CuCaCs$_{2}$Cl$_{6}$ in I4/mmm
functional: r2SCAN+rVV10
E$_{f}$: -2.05 eV/atom

SnCuYTe$_{3}$ in Pnma
functional: r2SCAN + spin-orbit coupling
hole-band spin splitting: 0.00 meV
coefficient α of the SOC-induced valence-band spin splitting: 0.00 eV Å
conduction-band spin splitting Δ$_{c}$: 0.00 meV
spin-splitting coefficient α$_{CB}$: 0.00 eV Å

PdLa$_{4}$Ge$_{2}$ in I$\bar{4}$2d
functional: r²SCAN
mean imaginary dielectric constant ε₂ due to interband transitions at wavelengths of 800 to 2500 nm: 24

SnHf$_{3}$O$_{8}$ in P2
functional: r²SCAN
electron density-of-states effective mass: 1.2 m_e
N$_{C}$ (300 K): 3.2e+19 cm^-3
energy distance from the lowest conduction band to the next: 1.07 eV
effective hole mass: 3.7 m_e
hole density-of-states effective mass: 5.8 m_e
hole effective density of states (Nv) at 300 K: 3.5e+20 cm^-3

Zn$_{4}$Mg$_{5}$Ca$_{2}$ in Immm
functional: r²SCAN
R(450 nm): 74 %
R(550 nm): 77 %
R(633 nm): 78 %
R(650 nm): 78 %

Bi$_{2}$Ga$_{2}$In in P4/mbm
functional: r2SCAN+rVV10
calculated band gap: 0.00 eV

Na3WN3 in Cc
functional: r²SCAN
linear pressure coefficient of E$_{g}$: 39.1 meV/GPa
calculated change in band gap per unit volumetric strain: -2.25 eV
calculated volume deformation potential of the minimum direct band gap: -2.25 eV
B: 57.7 GPa

BiSrF$_{5}$ in Pbcm
functional: r²SCAN
average QTAIM atomic volume of Sr: 16.1 Å3
average QTAIM atomic volume of Bi: 19.3 Å3
average QTAIM atomic volume of F: 14.3 Å3

Ca2IrC in P4/mmm
functional: r²SCAN
net spin magnetic moment including spin–orbit interaction: 0.36 μB per formula unit

PdAu2 in C2/m
functional: r²SCAN
real dielectric function ε$_{1}$(633 nm): -6.5
optical dielectric constant (imaginary part, 633 nm): 16

InAu$_{6}$La in Pmm2
functional: r²SCAN
5s-projected electron count per In site in the occupied bands: 1.3
In 5s-band center vs. E$_{F}$ (occupied states): -6.04 eV
5p-projected electron count per In site in the occupied bands: 2.3
In 5p-band center vs. E$_{F}$ (occupied states): -3.91 eV

Fr3Sb2Br9 in P-3m1
functional: r2SCAN+rVV10
electron effective mass m*: 0.45 m_e

KAgSbSe3 in P21/m
functional: r2SCAN+rVV10
potassium electric field gradient (V$_{zz}$): -0.82 ×10²¹ V/m²
η$_{Q}$(K): 0.29
K NQCC (absolute value): 1.20 MHz
highest-frequency K NQR line: 0.607 MHz
silver electric field gradient (V$_{zz}$): 2.04 ×10²¹ V/m²
η$_{Q}$(Ag): 0.51

AlTa$_{4}$SiC$_{2}$ in P$\bar{6}$m2
functional: r²SCAN
lightness in the CIE L*a*b* color space: 77
CIELAB a*: 4
CIELAB b*: 10
chroma in the CIE L*a*b* colour space: 11

NaAmC$_{2}$O$_{6}$ in Pmc2$_{1}$
functional: r²SCAN
⟨q$_{Bader}$⟩(Na): 0.90 e
⟨q$_{Bader}$⟩(Am): 2.21 e
⟨q$_{Bader}$⟩(C): 2.36 e
⟨q$_{Bader}$⟩(O): -1.31 e

Nb2CS MAX phase in P63/mmc
functional: r²SCAN
sulfur electric field gradient (V$_{zz}$): 3.37 ×10²¹ V/m²
η$_{Q}$(S): 0.00
S NQCC (absolute value): 5.66 MHz
highest-frequency S NQR line: 2.83 MHz

Ga$_{2}$Zr$_{2}$Y in P4/mbm
functional: r²SCAN
μ$_{0M}$: 0.13 T
spin polarization at the Fermi level: 17 %

Zr8Co2Rh in C2/m
functional: r²SCAN
E$_{f}$: -0.21 eV/atom

OsSr$_{2}$CsO$_{5}$ in Immm
functional: r²SCAN
⟨q$_{Bader}$⟩(Cs): 0.82 e
⟨q$_{Bader}$⟩(Sr): 1.58 e
⟨q$_{Bader}$⟩(Os): 2.27 e
⟨q$_{Bader}$⟩(O): -1.25 e

Au$_{3}$PdF$_{9}$ in Cc
functional: r²SCAN
D(E$_{F}$) with spin-orbit interaction: 0.10 per eV per atom

Mn$_{2}$WP$_{12}$ in C2/c
functional: r²SCAN
shear modulus G: 134 GPa
tensile modulus: 312 GPa
Poisson ratio (ν): 0.16
ρ: 5.10 g/cm3
B: 155 GPa
universal anisotropy: 0.12

CaYAuTe2Se in Cmcm
functional: r2SCAN+rVV10
bulk modulus B: 52 GPa

Ti4Pd5Cu in P4/mmm
functional: r²SCAN
E$_{f}$: -0.48 eV/atom

Ag$_{5}$Ba in P6/mmm
functional: r²SCAN
unscreened Drude plasma frequency ħω_p: 5.17 eV
minimum unscreened ħω_p over polarizations: 3.94 eV
lowest plasmon energy: 3.36 eV
above-plasmon transparency window width: 0.00 eV
−ε$_{1}$/ε$_{2}$ at 633 nm: 1.3
solar absorptance of an opaque sample: 27 %

HgNaKBr$_{4}$ in P2$_{1}$/m
functional: r2SCAN+rVV10
⟨q$_{Bader}$⟩(K): 0.86 e
⟨q$_{Bader}$⟩(Na): 0.89 e
⟨q$_{Bader}$⟩(Hg): 0.66 e
⟨q$_{Bader}$⟩(Br): -0.60 e

ScYSi$_{2}$O$_{7}$ in C2
functional: HSE06
calculated band gap: 6.68 eV

AuNbZr$_{2}$ in P4/mmm
functional: r²SCAN
distance between the nearest zirconium and niobium atoms: 2.94 Å
distance between the nearest zirconium and gold atoms: 2.98 Å

PuAg$_{2}$O$_{4}$ in Cmmm
functional: r2SCAN+U
net magnetic moment μ: 0.29 μB per atom

C$_{12}$H$_{8}$FN$_{2}$O$_{2}$V in P$\bar{1}$
functional: r2SCAN+rVV10
2p-projected electron count per C site in the occupied bands: 2.8
occupied C 2p band center relative to the valence band maximum: -4.94 eV
2p-projected electron count per O site in the occupied bands: 4.7
occupied O 2p band center relative to the valence band maximum: -1.96 eV
2p-projected electron count per F site in the occupied bands: 5.6
occupied F 2p band center relative to the valence band maximum: -3.45 eV

SnCu$_{2}$Sr in R$\bar{3}$m
functional: r²SCAN
ε″ (interband, 3 eV): 7.7
ε″ (interband, 5 eV): 4.8

Sc$_{2}$LaNa$_{3}$Te$_{6}$ in C2/m
functional: r2SCAN+rVV10
⟨q$_{Bader}$⟩(Na): 0.85 e
⟨q$_{Bader}$⟩(La): 1.73 e
⟨q$_{Bader}$⟩(Sc): 1.72 e
⟨q$_{Bader}$⟩(Te): -1.29 e

GaFeLa in C2/m
functional: r²SCAN
elastic stiffness constant C$_{46}$: 7.0 GPa